Computed values

CdSe [Fm-3m], +1% biaxial strain in the (001) plane; optB86b-vdW (remark: without LO-TO splitting); top optical phonon: 109 cm-1; vs expt.: unstrained CdSe (wurtzite, P63mc): zone-centre TO phonon = 166 cm⁻¹ (single crystal, A1)
Al4 B1 P5 [I-4m2]; DFT-PBEsol; lowest optical phonon at the zone centre (negative if imaginary): 95.62 cm⁻¹; mean lattice thermal conductivity at 300 K: 32.80 W/(m K); lattice thermal conductivity across the c axis at 300 K: 35.51 W/(m K); mean lattice thermal conductivity at 300 K with a single isotope of each element: 32.92 W/(m K)